Computed values

NdFeSi3 (Fmm2); PBEsol+DMFT; largest lasting moment of a d shell in the paramagnet 0.131 μB; largest instantaneous moment of a d shell 1.615 μB; mass enhancement of the quasiparticles 1.170